Task: estimate the one-shot HSE06 on r2SCAN+rVV10 orbitals and geometries result for a vacuum-separated Hf0.5Zr0.5O2 (001) slab containing 6 cation planes and constructed from the antipolar orthorhombic structure (space group Pbca) (indexed on a 10.0 × 5.2 × 5.1 Å cell, Hf and Zr in alternate planes, bare, doped with 1 Ge for Hf per 53 Å² cell, dopants in the second cation layer) (remark: not checked against measurements).
Answer: Ge dissolution energy from rutile-phase GeO2, with monoclinic HfO2 as by-product 0.203 eV per Ge